First-principles data

Calculations on the Ga_Zr–C_O pair in monoclinic zirconium oxide (charge 0, spin 1/2, on the O site with 3 Zr at a mean 2.09 Å, about C1 symmetry, nucleus: Zr with 7 O at 2.05 to 2.30 Å and 1 C at 2.76 Å, 2.76 Å from the atom with the most spin) with PBEsol on HSE06 geometries (remark: this charge is never the stable one) yield a quadrupole interaction constant eQV_zz/h for zirconium-91 of -27.9 MHz and a Voronoi spin population of the atom of 0.054 electrons.